DFT results

At the r²SCAN+rVV10 level, tetragonal (P4mm) PbTiO3(001) sandwiched between short-circuited Cr(001) electrodes (17 cation planes thick, ending in TiO2, bcc Cr strained to fit the film, abrupt single-domain model, planes counted from the interface that the polarization points away from) (remark: not checked against measurements) shows a PDOS of cation plane 7 at the Fermi level of 0.016 per eV per cation, a PDOS of cation plane 8 at the Fermi level of 0.00068 per eV per cation, a PDOS of cation plane 9 at the Fermi level of 0.067 per eV per cation, a PDOS of cation plane 10 at the Fermi level of 0.0017 per eV per cation, a PDOS of cation plane 11 at the Fermi level of 0.17 per eV per cation and a PDOS of cation plane 12 at the Fermi level of 0.0036 per eV per cation.

According to r²SCAN ΔSCF on r²SCAN+rVV10 geometries, a C atom (in C2H6N; bonded to 3 H and N; one of 2 alike) of reacted Ta(NMe2)5 (split into C6H18N3Ta (on Si) and 2 × C2H6N (on Si)) on pristine p(2×2)-reconstructed Si(100) with buckled dimers (0.85 nm⁻² coverage) (remark: not checked against measurements; other products may be lower) has a core-level C 1s binding-energy shift (relative to C bonded to 3 H and N in gaseous Ta(NMe2)5) of -0.49 eV, an initial-state part of the C 1s shift (relative to C bonded to 3 H and N in gaseous Ta(NMe2)5) of 1.14 eV and a final-state (screening) part of the C 1s shift (relative to C bonded to 3 H and N in gaseous Ta(NMe2)5) of -1.63 eV.

According to r²SCAN-D4//ωB97X-D3(BJ), dissociative electron attachment to gas-phase CF3CH=CF2 giving F⁻ + CF2CHCF2 (parent molecule: 1,1,3,3,3-pentafluoropropene) (remark: not checked against measurements) has a reaction threshold energy from thermochemistry at 0 K of 1.51 eV.

At the HSE06 hybrid DFT level, the N-H pair (N_C–H_i) in C in No. 227 (lowest formation energy configuration for each q) shows a relaxation volume in charge state 0 of 4.6 Å^3, a dE_f/dε for biaxial strain in the (001) plane, tension positive, q = 0 of -236 meV/%, a rate of change of the formation energy with uniaxial-stress tensile strain along [110], q = 0, lowest value over orientations of -259 meV/% and a rate of change of the formation energy with uniaxial-stress tensile strain along [110], q = 0, highest value over orientations of 25 meV/%.

At the rev-vdW-DF2//r²SCAN+rVV10 level, the etch step (*NH)2(*O)SiF + HF(g) + HF(g) → (*NH)(*O)SiF2···*NH2 + HF(g) (HF adding across the Si-N back bond, with a second HF as the proton's relay; NH in place of two of the site's O neighbours) on α-cristobalite SiO2(101) with 4.9 single silanols per nm² (1.63 nm² cell) (remark: not checked against measurements) shows a ΔEco-ads of the two molecules prior to reaction (negative means binding) of -1.03 eV, an energy change of reaction, separated reactants to products after desorption of -0.30 eV, a ΔE_rxn (separated reactants → separated products, most favourable site found) of -0.41 eV and an energy of reaction from the isolated reactants to the adsorbed products, without desorption of -0.92 eV.

According to HSE06 on r²SCAN geometries, an O atom (bonded to 2 In and 2 Zn; 3.64 Å from the defect) at interstitial H (charge -1; as a hydroxyl; nearest metals Ga at 2.6 Å, In at 2.7 Å, In at 2.7 Å, In at 2.9 Å and Zn at 3.0 Å) in InGaZnO4 (amorphous, low density, 5.24 g/cm³) (remark: such values missed their lab check; a learned potential made the glass; metals trap two of the electrons, and in HSE06 such forms are almost never as stable as charge +1; includes a lasting rearrangement of the glass) has a ¹⁷O quadrupole coupling C_Q (eQV_zz/h) of 6.58 MHz.

At the r²SCAN+rVV10 level, the reaction MoCl5 → MoCl4* + Cl* at a full inhibitor layer of dichlorodimethylsilane (bound by SiMe2Cl2 → SiC2H6* + 2 Cl*; 2.0 per nm²) on W(110) (clean surface) (1.48 nm² supercell) (remark: an unconfirmed saddle; the inhibitors move aside, over an unknown barrier) shows a reacting Mo–Cl bond distance at the saddle point of 2.72 angstrom, a reacting Mo–W bond distance at the saddle point of 2.80 angstrom and a reacting Cl–W bond distance at the saddle point of 2.46 angstrom.

At the LC-ωPBE-D3(BJ)/SMD//B3LYP-D4 level, OH⁻-induced P–F cleavage of the [PH(O)2-F]⁻ anion in water (reactants plus 3 explicit H2O, etchant conc. 1 M, direct non-adduct route) (remark: this method missed its lab check; the change with temperature is unreliable; continuum solvation is poor at so high a charge) shows a log₁₀(k_TST/s⁻¹) per bond (80 °C, [etchant] = 1 M) of -1.4.